First-principles data

With r²SCAN+rVV10, we obtain for Y2GaS (101) (Cmcm, orthorhombic) an E_vac − E_F of 3.29 eV. Calculations on Sr3GaN3 (P63/m) with HSE06 yield a computed direct band gap of 1.53 eV and a computed band gap in the presence of spin-orbit coupling of 1.42 eV. Calculations on Cu2BeGeS4 (I-4) (temperature: 300) with Boltzmann equation in r²SCAN yield a r2SCAN BTE lattice thermal conductivity at 300 K, averaged over x, y and z of 8.26 W/mK, a lattice contribution to the thermal conductivity along the least conducting axis at 300 K, calculated by solving the BTE with the r²SCAN functional of 8.23 W/mK, an anisotropy factor κ_lat(max)/κ_lat(min) at T = 300 K from the BTE with the r2SCAN meta-GGA of 1.00, a r2SCAN BTE mode-averaged phonon linewidth normalized by frequency at 300 K of 1.71 % and a relative coherence contribution to the lattice thermal conductivity at 300 K (BTE, r2SCAN) of 1.30 %. With r²SCAN, we obtain for ScNi4Sn (F-43m, cubic) a root mean square Fermi velocity of 2.66 10⁵ m/s, an intraband plasma frequency for a-axis polarisation of 2.97 eV, an unscreened plasma frequency along b of 2.97 eV and a c-axis plasma frequency of 2.97 eV.